First-principles data

| Formula | Space group | Functional | Formation energy from the elements [eV/atom] |
|---|---|---|---|
| cubic MgPbPt | No. 216 | r2SCAN+rVV10 | -0.49 |
| tetragonal S5SnSr4 | No. 87 | r2SCAN+rVV10 | -2.07 |